First-principles data

compound; space group; case; method; remark; log10 of the iodine solubility (atoms per host atom) at 100 °C; log10 of the iodine solubility (atoms per host atom) at 400 °C; log10 of the iodine solubility (atoms per host atom) at 800 °C
cubic tungsten (W); Im-3m; bound vacancy–iodine pair, vacancies in thermal equilibrium, HI and H2 partial pressures of 1 bar each, neglecting compound formation; r²SCAN; not checked against measurements; -78.1; -45.7; -30.6